Computed values

According to PBEsol, AlPdLi$_2$ in F$\bar{4}$3m, cubic (r2SCAN structure) has a ρ₀λ figure of merit in the constant-mean-free-path approximation of 8.26 ×10⁻¹⁶ Ω m².

According to r²SCAN, InTe in Fm-3m (r2SCAN structure) (remark: without dispersion, so weakly bound layers or chains may lie too far apart) has a ρ₀λ figure of merit in the constant-mean-free-path approximation of 12.2 ×10⁻¹⁶ Ω m².

At the LAK level, ReTaSi in Ima2, orthorhombic (r2SCAN structure, axes c < a < b) shows a (ρ₀λ)_a, constant mean free path of 50.5 ×10⁻¹⁶ Ω m², a resistivity–mean free path product for transport along b, constant-λ approximation of 42.1 ×10⁻¹⁶ Ω m², a (ρ₀λ)_c, constant mean free path of 67.1 ×10⁻¹⁶ Ω m² and a resistivity scaling figure of merit ρλ (constant-λ approximation, from orientation-averaged σ) of 51.3 ×10⁻¹⁶ Ω m².

At the r²SCAN level, L12 TaRh3 in Pm-3m (r2SCAN structure) shows a ρ₀λ figure of merit in the constant-mean-free-path approximation of 9.98 ×10⁻¹⁶ Ω m².

According to r²SCAN, C15 Rh$_2$Lu (r2SCAN structure) has a ρ₀λ figure of merit in the constant-mean-free-path approximation of 15.2 ×10⁻¹⁶ Ω m².

At the r2SCAN with spin–orbit coupling level, In$_3$Pt$_2$ in P$\bar{3}$m1, trigonal (r2SCAN structure) shows a (ρ₀λ)_a, constant mean free path of 16.1 ×10⁻¹⁶ Ω m², a (ρ₀λ)_c, constant mean free path of 31.9 ×10⁻¹⁶ Ω m² and a resistivity scaling figure of merit ρλ (constant-λ approximation, from orientation-averaged σ) of 19.3 ×10⁻¹⁶ Ω m².

At the PBEsol level, Ga$_3$Ni$_2$ in P$\bar{3}$m1, trigonal (remark: not checked against measurements) shows a (ρ₀λ)_a, constant mean free path of 11.3 ×10⁻¹⁶ Ω m², a (ρ₀λ)_c, constant mean free path of 17.6 ×10⁻¹⁶ Ω m² and an orientation-averaged ρ₀λ figure of merit in the constant-mean-free-path approximation of 12.9 ×10⁻¹⁶ Ω m².

According to r²SCAN, La$_4$Si$_4$I$_3$ in C2/m, monoclinic (r2SCAN structure, axes b < c < a) (remark: without dispersion, so weakly bound layers or chains may lie too far apart) has a resistivity scaling figure of merit ρλ (constant-λ approximation, from orientation-averaged σ) of 76.2 ×10⁻¹⁶ Ω m².

According to r2SCAN with spin–orbit coupling, A15 Nb3Pt in Pm-3n (r2SCAN structure) (remark: the lattice has imaginary phonons at 295 K in one or more functionals) has a ρ₀λ figure of merit in the constant-mean-free-path approximation of 18.2 ×10⁻¹⁶ Ω m².

According to r²SCAN, Y$_5$Ge$_3$ in P6$_3$/mcm, hexagonal (r2SCAN structure) has a (ρ₀λ)_a, constant mean free path of 51.0 ×10⁻¹⁶ Ω m², a (ρ₀λ)_c, constant mean free path of 32.8 ×10⁻¹⁶ Ω m² and a resistivity scaling figure of merit ρλ (constant-λ approximation, from orientation-averaged σ) of 43.0 ×10⁻¹⁶ Ω m².

At the r²SCAN level, Bi$_5$MgLa$_3$ in P6$_3$/mcm, hexagonal (r2SCAN structure) (remark: without dispersion, so weakly bound layers or chains may lie too far apart) shows a (ρ₀λ)_a, constant mean free path of 37.9 ×10⁻¹⁶ Ω m², a (ρ₀λ)_c, constant mean free path of 22.4 ×10⁻¹⁶ Ω m² and a resistivity scaling figure of merit ρλ (constant-λ approximation, from orientation-averaged σ) of 30.8 ×10⁻¹⁶ Ω m².

At the HSE06 level, GaRh$_5$Sc$_2$B$_2$ in P4/mbm, tetragonal (r2SCAN structure) shows a (ρ₀λ)_a, constant mean free path of 40.5 ×10⁻¹⁶ Ω m², a (ρ₀λ)_c, constant mean free path of 21.6 ×10⁻¹⁶ Ω m² and a resistivity scaling figure of merit ρλ (constant-λ approximation, from orientation-averaged σ) of 31.4 ×10⁻¹⁶ Ω m².